When AgSr4Dy4Cu2AuTe6Se6 [Pm] (temperature: 300) is calculated with Boltzmann equation in PET-OMat, on a structure that the potential relaxed and DFT didn't, the wave-like tunneling fraction of κL at 300 K from the Boltzmann transport equation with a machine learning potential is 42.00 %, the τ_4ph⁻¹/τ_tot⁻¹ for heat-carrying phonons at T = 300 K (machine-learned potential, Boltzmann equation) is 14.0 %, the thermal-conductivity-weighted median phonon mean free path at 300 K from the BTE with a machine-learning interatomic potential is 3.0 nm, the lattice thermal conductivity along the a axis at 300 K from the Boltzmann transport equation with a machine learning interatomic potential is 0.39 W m⁻¹ K⁻¹, the lattice thermal conductivity along the b axis at 300 K from the Boltzmann transport equation with a machine-learning potential is 0.70 W m⁻¹ K⁻¹ and the phonon thermal conductivity along the c axis at 300 K from the BTE with an ML potential is 0.28 W m⁻¹ K⁻¹.

When Ba5Hg2C [I4/mmm] is calculated with r²SCAN, the heat of formation is -0.08 eV per atom.

We ran r2SCAN+U on LiGaCr4O8 [F-43m] and found that its heat of formation is -2.38 eV per atom.

When Ti2NbWC4 [I-4m2] is calculated with r²SCAN, the shear modulus is 226 GPa and the E-modulus is 546 GPa.

We ran HSE06+D3 on SmRhS3 [Pnma] and found that its mean atomic volume is 17.6 Å³ per atom.

When the (100) face of Rb3Cu5Se5 [Imm2] is calculated with r2SCAN+rVV10, the E_surf is 0.40 J/m2.

When MgCd2ZnO4 [Imma] is calculated with r²SCAN, the magnetic moment is 0.00 μB/atom.

We ran HSE06 on witherite (barium carbonate) and found that its heat of formation is -2.37 eV per atom. In experiments on BaCO3 (Pnma), the formation enthalpy is -1216.3 kJ/mol (witherite, 298 K).

We ran r²SCAN on CaZr2N3 [P-3m1] and found that its reflectance contrast between polarisations at 633 nm is 32 points, its mean interband contribution to Im ε between 800 and 2500 nm is 10.8, its mean absorption cross section per unit volume of a small sphere in water at wavelengths from 700 to 1350 nm is 22.5 μm² per μm³ and its mean absorption cross section per unit volume of a small sphere in water at wavelengths from 400 to 700 nm is 13.6 μm² per μm³.

When the (111) face of WMo2Tc3Al [P4/nmm] is calculated with r²SCAN, the E_vac − EF is 4.50 eV.

When Nb3InN [Pm-3m] is calculated with PBEsol, the mean atomic volume is 15.6 Å³ per atom.

When Ca2Pt3O8 [R-3m] (temperature: 300) is calculated with Boltzmann equation in the hybrid HSE06, the average lattice thermal conductivity at 300 K from the Boltzmann transport equation (HSE06) is 30.02 W m⁻¹ K⁻¹, the min. principal κL (300 K, BTE, HSE06) is 16.40 W m⁻¹ K⁻¹, the max-to-min anisotropy ratio of the phonon thermal conductivity at 300 K from HSE06 BTE calculations is 2.25, the average phonon linewidth-to-frequency ratio at 300 K from the Boltzmann transport equation with HSE06 is 0.61 % and the coherence (tunnelling) conductivity normalised to total κL at 300 K (HSE06 + BTE) is 0.72 %.